| formula | symmetry | system | theory | remark | result |
|---|---|---|---|---|---|
| C_i near the nitrided SiO2/4H-SiC(11-20) interface | - | interface 2, 0.1 Å into a-SiO2, bonds to 1 H + 1 N + 1 Si (q = +2) and to 1 O + 2 Si (q = -2) | HISS | one site in one model; one charge is only metastable; includes a wider rearrangement of the stack; its rebonding leaves an atom further out short of a bond; not converged with the cell's size; the same calculation in HSE06 missed its lab check | E_t − E_v (-1/-2), 4H-SiC 3.69 eV |
| the reaction HI* → H* + I* on Ru(0001) precovered with 2.9 PF3 per nm² | - | 1.02 nm² cell | rev-vdW-DF2 | not checked against measurements | reaction energy for separately adsorbed reactants and products -2.14 eV |
| bare zinc-blende ZnS(110) | - | C atom (bonded to 3 H and Si; one of 3 alike) of intact adsorbed SiMe3(NMe2), adsorbed at an areal density of 0.82/nm² | r2SCAN+rVV10 | - | internuclear distance of the carbon-hydrogen bond 1.09 angstrom; internuclear distance of the carbon-silicon bond 1.86 angstrom; height above the topmost non-hydrogen atom of the adsorbate-free surface 3.4 angstrom |
| hydroxylated α-Al2O3(1-102) with 4.1 terminal and 4.1 bridging OH per nm² | - | etch step *Al + *OH + HF(g) + NH3(g) → *Al-F + H2O(g) + NH3(g) (HF turning OH into H2O, with NH3 as the proton's relay), A_cell = 1.22 nm² | HSE06-D3(BJ)//r2SCAN+rVV10 | the saddle covers only a later part of the step | calculated electronic band gap of the thin slab in the transition structure, with surface states included 6.01 eV |
| rutile germania | P42/mnm | mercury-on-germanium substitution, lowest formation energy configuration for each q | HSE06 hybrid DFT | the supercell may bias an open shell's anisotropy; not checked against measurements | ∂E^f/∂ε_biax, (001) plane, tensile ε > 0, q = -1, E_F = VBM -327 meV/%; strain sensitivity of the charged-state formation energy at the VBM, q = -1, uniaxial tensile stress along [100], signed per unit tensile strain -90 meV/% |
| (2×1)-reconstructed Si(100) surface with one H per dimer atom, to which 5.1 HF per nm² are then added | - | recoil ejection of SiF3 from the surface, 5.412 eV center-of-mass recoil of SiF3 along the outward normal, with its Si atom 1.48 Å below the highest atom and 1 Si-Si bond to the substrate, cell area 1.18 nm², T = 0 K, one trajectory | r2SCAN molecular dynamics | - | E_k of SiF3 normal to the surface (t = 298.3 fs) 0.07 eV; E_k of SiF3 normal to the surface (t = 430.3 fs) 0.06 eV |
| a-SiO2 (4.1 F/nm²) | - | etch step (*O)2SiF2 + CHF3(g) → (*O)SiF3 + *OCHF2 (CHF3 breaking the Si-O back bond; once the site has reacted with 1 HF), Si site, starting coordination 2 F (1.56, 1.57 Å) + 2 O (1.60, 1.60 Å), rupture of the 1.60 Å bond, lateral cell area 1.45 nm² | transition-state theory on rev-vdW-DF2//r2SCAN+rVV10 | r2SCAN+rVV10 missed its lab check on barriers; one patch of a glass that a learned potential made; one site of one small amorphous model; the surface is metastable, as it has a lower form | decadic logarithm of the barrier-crossing frequency per vacant site in s⁻¹ from the gas at 1 Torr and 25 °C -34.8; decadic logarithm of the barrier-crossing frequency per vacant site in s⁻¹ from the gas at 1 Torr and 250 °C -19.3; decadic logarithm of the barrier-crossing frequency per vacant site in s⁻¹ from the gas at 1 Torr and 600 °C -10.8; log10 of the forward rate constant (s⁻¹) at 25 °C, starting from the adsorbed reactant -28.1; log10 of the forward rate constant (s⁻¹) at 250 °C, starting from the adsorbed reactant -10.9; log10 of the forward rate constant (s⁻¹) at 600 °C, starting from the adsorbed reactant -1.6 |
| reaction Ni(Me-amd)* + H* → Ni* + HMe-amd* on Ni/Si-terminated NiSi(010) (axes b < a < c) | - | HMe-amd: N,N'-dimethylacetamidine, Me-amd: N,N'-dimethylacetamidinate | r2SCAN+rVV10//rev-vdW-DF2 | the same calculation in rev-vdW-DF2 missed its lab check; the saddle is only one stage's, and another may be higher; DFT didn't follow the whole path | activation energy E_a (reference: reactants adsorbed separately) 1.42 eV |
| HfO2(-111) (monoclinic, hydroxylated, terminal OH 2.3/nm², bridging OH 2.3/nm²) | - | band of the bend of OH bonded to Hf and Zr (mixed with the Zr-O stretch of OH bonded to Hf and Zr; symmetric Hf-O stretch of OH bonded to two Hf; the lower in wavenumber of 2 such; one mode per cell) at the reacting site after the step O-H* + ZrCl4 → O-ZrCl3* + HCl, 1.3 nm² per periodic cell | rev-vdW-DF2 | not checked against measurements; the product may have lower forms; less sure, as it couples to atoms that were held | IR intensity per cell from the dynamic dipole normal to the surface 9.9 km/mol |
| shorted metal/ferroelectric/metal capacitor with a tetragonal PbTiO3 (001) film (space group P4mm) between a SrO-ended SrRuO3(001) bottom contact and an Au(001) top contact | - | 17 cation planes thick, ending in TiO2, cubic perovskite SrRuO3 and fcc Au strained to fit the film, abrupt single-domain model, polarized away from the top interface, reached by spontaneous reversal from the opposite polarity, planes counted from the interface that the polarization points away from | r2SCAN+rVV10 | not checked against measurements; the top electrode is strained by up to 5.7% | mean QTAIM charge of the cations in cation plane 7 2.32 e; mean QTAIM charge of the cations in cation plane 8 1.44 e; mean QTAIM charge of the cations in cation plane 9 2.32 e; mean QTAIM charge of the cations in cation plane 10 1.44 e; mean QTAIM charge of the cations in cation plane 11 2.32 e; mean QTAIM charge of the cations in cation plane 12 1.44 e |
| CH3 adsorbed on Si-terminated tetragonal MoSi2(112) precovered with 1.8 C6H6 per nm² | - | 1.65 nm² cell | r2SCAN+rVV10//rev-vdW-DF2 | the same calculation in rev-vdW-DF2 missed its lab check on clean surfaces; an adsorbed state may be short-lived | ΔE_ads (negative for stable adsorption) -2.48 eV |
| non-crystalline In–Ga–Zn oxide with [In]:[Ga]:[Zn] = 2:1:1 | - | In atom (with a share of the trapped electrons; neighbours O at 2.20, 2.20, 2.25, 2.29 and 2.37 Å; nearest metal In at 2.78 Å; 3.38 Å from the defect) at interstitial H (charge -1; as a hydroxyl; nearest metals In at 2.4 Å, Ga at 2.5 Å, In at 2.8 Å, In at 2.8 Å and In at 3.2 Å) | r2SCAN meta-GGA | such values missed their lab check, which had only other elements; a learned potential made the glass; it may ionize in a larger cell; metals trap two of the electrons, and in HSE06 such forms are almost never as stable as charge +1; includes a lasting rearrangement of the glass | C_Q (e²qQ/h) of ¹¹⁵In -306 MHz; EFG tensor asymmetry 0.55 |
| diamond-cubic germanium | - | substitutional mercury impurity, at the measured lattice, charge 0, spin 1, about C3v symmetry, nucleus: Ge with 4 Ge at 2.44 to 2.45 Å, 6.24 Å from the atom with the most spin, mean of 3 alike | r2SCAN on HSE06 geometries | the ground state is unsure; probably depends on the cell's size; sensitive to the k-mesh; the isotropic part lacks core polarization | ⁷³Ge Fermi contact hyperfine interaction -1.79 MHz; ⁷³Ge dipolar hyperfine constant T (A∥ = a_iso + 2T) -0.68 MHz |
| a parallel bilayer of CdI2-type CaCl2 with its upper layer shifted 5/12 of the cell's long diagonal from AbC CaB stacking | - | sites lettered from the bottom, anions in capitals, AbC AbC is at 1/3 | r2SCAN+rVV10 | not checked against measurements | relative stacking energy (AbC AbC taken as zero) 7.21 meV per unit cell; interlayer gap Δz between the interfacial atomic planes 3.049 angstrom |
| non-crystalline In–Ga–Zn oxide with [In]:[Ga]:[Zn] = 2:3:1 | - | Zn atom (bonded to 4 O; 2.79 Å from the defect) at an O vacancy (charge +2; the missing O was bonded to 1 In and 2 Ga; nearest metals Ga at 2.3 Å, Ga at 2.4 Å, In at 2.6 Å, Zn at 2.8 Å and Ga at 3.1 Å) | r2SCAN meta-GGA | such values missed their lab check; a learned potential made the glass; includes a lasting rearrangement of the glass | ⁶⁷Zn NQCC (C_Q) 17.7 MHz; EFG tensor asymmetry 0.66 |
| cubic Y2O3 | Ia-3 | N on O's site next to a vacancy of O, charge -1, C1 symmetry | r2SCAN meta-GGA | - | mean separation of the defect's nitrogen atom from 3 neighbouring yttrium atoms 2.225 angstrom; net integrated spin magnetization 0 Bohr magnetons |